Calculations on a substrate-free HfO2 film 8 cation layers thick, cut parallel to the (100) plane of the tetragonal P42/nmc crystal (top and bottom surfaces each with 1 × (3 O removed, 2 N put in their place) per 37 Å² in-plane cell, indices in the 3.6 × 3.6 × 5.2 Å basis) with r2SCAN+rVV10 (remark: not checked against measurements; it may have no barrier to the lower form; only metastable) yield a change from the bulk in the spacing between cation layers 1 and 2 (counted from the surface, mean of both faces) of -8.6 %, a change from the bulk in the spacing between cation layers 2 and 3 (counted from the surface, mean of both faces) of -5.0 %, a change from the bulk in the spacing between cation layers 3 and 4 (counted from the surface, mean of both faces) of 6.9 % and a change from the bulk in the spacing between cation layers 4 and 5 (counted from the surface, mean of both faces) of -5.7 %.